DFT results

a film of Pm-3m Sc3InN(100) on P3_221 SiO2(01-11) was studied in r²SCAN+rVV10 with HSE06 band edges (remark: this method failed a lab check: a barrier's change between two metals on one substrate), where its n-type SBH equals 2.12 eV and its p-type SBH equals 5.75 eV.